{"compound": "CoNiAs", "space_group": "Pnma", "method": "MACE-MPA-0 (machine-learned potential)", "min. optical phonon freq. at Γ (imag. as negative) [cm^-1]": 71.09}
{"compound": "RhPoBr", "space_group": "C2/m", "method": "PET-MAD-S 1.6+D3(BJ) (machine-learned potential)", "min. optical phonon freq. at Γ (imag. as negative) [cm^-1]": 61.07}
{"compound": "Sr2Cu", "space_group": "I4/mmm", "method": "DFT-PBEsol", "min. optical phonon freq. at Γ (imag. as negative) [cm^-1]": 63.42}
{"compound": "AlAsO4", "space_group": "P21", "method": "DFT-PBEsol", "min. optical phonon freq. at Γ (imag. as negative) [cm^-1]": -34.47}
{"compound": "MgMnF4", "space_group": "C2/c", "method": "PET-OMat-S (machine-learned potential)", "min. optical phonon freq. at Γ (imag. as negative) [cm^-1]": 118.4}
{"compound": "Cd3SSeTe", "space_group": "Cc", "method": "DFT-PBEsol", "min. optical phonon freq. at Γ (imag. as negative) [cm^-1]": 32.63}
{"compound": "Na2MgSnSe4", "space_group": "I-4", "method": "PET-OMat-S (machine-learned potential)", "remark": "doubtful: it relaxed to a cell whose proportions differ from the given one's by over 8%", "min. optical phonon freq. at Γ (imag. as negative) [cm^-1]": 49.65}
{"compound": "RhPtNi2", "space_group": "P4mm", "method": "DFT-PBEsol", "min. optical phonon freq. at Γ (imag. as negative) [cm^-1]": 117.5}
{"compound": "Rh4CoGa5", "space_group": "P4/mmm", "method": "DFT-r2SCAN", "remark": "doubtful", "min. optical phonon freq. at Γ (imag. as negative) [cm^-1]": 55.91}
{"compound": "KNaTl2O2", "space_group": "Cm", "method": "SevenNet-l3i5 (machine-learned potential)", "min. optical phonon freq. at Γ (imag. as negative) [cm^-1]": 42.66}
{"compound": "HfMn4P2", "space_group": "P42/mnm", "method": "PET-OMat-S (machine-learned potential)", "min. optical phonon freq. at Γ (imag. as negative) [cm^-1]": 84.23}
{"compound": "MgScAu2", "space_group": "P63/mmc", "method": "DFT-PBEsol", "min. optical phonon freq. at Γ (imag. as negative) [cm^-1]": 48.99}
{"compound": "HfPdIn", "space_group": "P-62m", "method": "DFT-PBEsol", "min. optical phonon freq. at Γ (imag. as negative) [cm^-1]": 78.16}
{"compound": "Bi3GaO6", "space_group": "P21/c", "method": "DFT-r2SCAN", "min. optical phonon freq. at Γ (imag. as negative) [cm^-1]": -51.50}
{"compound": "HfNiSi3", "space_group": "Cmmm", "method": "DFT-PBEsol", "min. optical phonon freq. at Γ (imag. as negative) [cm^-1]": 62.63}
{"compound": "ordered Mg0.5Zn0.5Sc", "space_group": "P4mm", "method": "DFT-PBEsol", "min. optical phonon freq. at Γ (imag. as negative) [cm^-1]": 126.2}
{"compound": "Ti4NbGa3", "space_group": "I4/mcm", "method": "DFT-PBEsol", "min. optical phonon freq. at Γ (imag. as negative) [cm^-1]": 93.87}
{"compound": "SrCa5S6", "space_group": "C2/m", "method": "DFT-PBEsol", "min. optical phonon freq. at Γ (imag. as negative) [cm^-1]": 124.5}
{"compound": "VPt4Pd2", "space_group": "C2/m", "method": "DFT-PBEsol", "min. optical phonon freq. at Γ (imag. as negative) [cm^-1]": 102.2}
{"compound": "double perovskite LiLa2NbO6", "method": "DFT-PBEsol", "min. optical phonon freq. at Γ (imag. as negative) [cm^-1]": 69.00}
{"compound": "Co3Pt2Ni4", "space_group": "C2/m", "method": "DFT-PBEsol", "min. optical phonon freq. at Γ (imag. as negative) [cm^-1]": 93.47}
{"compound": "wolframite-type iron orthovanadate", "space_group": "P2/c", "method": "PET-OMat-S (machine-learned potential)", "remark": "not the ground state", "min. optical phonon freq. at Γ (imag. as negative) [cm^-1]": 126.2}
{"compound": "Rh2PdSn", "space_group": "I4/mmm", "method": "PET-OMAD-S (machine-learned potential)", "min. optical phonon freq. at Γ (imag. as negative) [cm^-1]": 142.5}
{"compound": "Sr3In4Ga2", "space_group": "C2/m", "method": "DFT-PBEsol", "min. optical phonon freq. at Γ (imag. as negative) [cm^-1]": 37.18}
{"compound": "KScRu2O6", "space_group": "Imm2", "method": "DFT-PBEsol", "remark": "doubtful", "min. optical phonon freq. at Γ (imag. as negative) [cm^-1]": 94.93}
{"compound": "TaNbWRu", "space_group": "F-43m", "method": "DFT-PBEsol", "min. optical phonon freq. at Γ (imag. as negative) [cm^-1]": 170.0}
{"compound": "MgSn2Sb2", "space_group": "Cmc21", "method": "DFT-PBEsol", "min. optical phonon freq. at Γ (imag. as negative) [cm^-1]": 32.94}
{"compound": "Cd4AsSe2I", "space_group": "I-42m", "method": "DFT-PBEsol", "min. optical phonon freq. at Γ (imag. as negative) [cm^-1]": 34.98}
{"compound": "VCdI4", "space_group": "C2/m", "method": "rVV10", "min. optical phonon freq. at Γ (imag. as negative) [cm^-1]": 49.00}
{"compound": "Ni4Cu5", "space_group": "I4/mmm", "method": "MEAM (force field)", "min. optical phonon freq. at Γ (imag. as negative) [cm^-1]": 152.2}
{"compound": "YPd2Zn4", "space_group": "P42/mnm", "method": "DFT-PBEsol", "min. optical phonon freq. at Γ (imag. as negative) [cm^-1]": 44.23}
{"compound": "TiTaNbMo6", "space_group": "Fmm2", "method": "SevenNet-0 (machine-learned potential)", "min. optical phonon freq. at Γ (imag. as negative) [cm^-1]": 73.46}